Calculated properties

| Crystal | Symmetry | System | Method | Remark | Vacuum work function [eV] | observed |
|---|---|---|---|---|---|---|
| TiIrO4 | Cmmm | (100) surface, 6.4 Å film | r²SCAN+D3(BJ)-ATM | - | 5.8 | - |
| (0001) MoSn$_2$ surface | P6$_2$22 | slab thickness = 9.9 Å | PBEsol | - | 4.3 | - |
| (11$\bar{2}$0) layered LiTiO$_2$ surface | - | slab thickness = 7.2 Å | r2SCAN | - | 2.4 | - |
| (010) GeSiC surface | C2/m | slab thickness = 3.4 Å | LDA | doubtful | 4.0 | - |
| 3R-NbS2 | R3m | sheet, 3 layers | r²SCAN+rVV10 | - | 6.3 | - |
| (110) TaAs$_2$ surface | C2/m | slab thickness = 9.5 Å | PBEsol | - | 5.1 | - |
| (111) alpha-Ta surface | - | slab thickness = 16.3 Å | PBE | - | 3.9 | work function = 4 eV (bcc, single crystal, (111) face, thermionic emission) |
| (010) W$_5$Mo surface | Cmmm | slab thickness = 6.8 Å | LDA | - | 4.9 | - |
| TiSnSe$_4$ | - | Bi$_{Se}$ (next to 1 Sn and 2 Ti) in a sheet, Bi doping level: 12.5% | PBE | doubtful | 5.1 | - |
| ordered Ge$_{0.5}$Sn$_{0.5}$I$_2$ | - | Ag$_{Sn}$ in a sheet, Ag doping level: 16.7% | rSCAN | - | 6.0 | - |
| ZrBr | R$\bar{3}$m | isolated sheet, 1 monolayer | r2SCAN | doubtful | 3.4 | - |
| (100) PtCu$_2$ surface | P2$_1$/m | slab thickness = 8.9 Å | LDA | - | 5.6 | - |
| (11$\bar{2}$0) TaNbCN surface | R3m | slab thickness = 4.7 Å | PBE | - | 4.1 | - |
| (10$\bar{1}$0) Pb$_3$SeTe$_2$ surface | P$\bar{3}$m1 | slab thickness = 3.9 Å | LDA | - | 4.3 | - |
| 1T-PtSe2 | P-3m1 | sheet, 3 layers | LDA | doubtful | 5.0 | - |
| (100) WGeSi surface | P4/nmm | slab thickness = 6.5 Å | PBEsol | - | 4.9 | - |
| TiPdSi2 | P21/m | (010) surface, 7.1 Å film | LDA | - | 4.6 | - |
| SrAuSi3 | I4mm | (100) surface, 8.8 Å film | PBEsol | - | 3.8 | - |
| WRh3 | P63/mmc | (0001) surface, 6.5 Å film | PBE | - | 5.0 | - |
| (010) CaZrGa$_2$Pb$_2$ surface | Amm2 | slab thickness = 6.5 Å | LDA | - | 3.8 | - |
| (110) BeAlB surface | F$\bar{4}$3m | slab thickness = 5.2 Å | PBE+D3(BJ) | - | 4.6 | - |
| ordered Hf₃TaTe₀.₅S₀.₅Se₇ | - | 2D sheet | revPBE | - | 4.8 | - |
| (100) NbW$_2$ surface | Fmmm | slab thickness = 4.8 Å | PBE | - | 3.9 | - |
| (100) ordered Si$_{1.5}$Ge$_{0.5}$C surface | I$\bar{4}$m2 | slab thickness = 9.7 Å | PBEsol | - | 4.5 | - |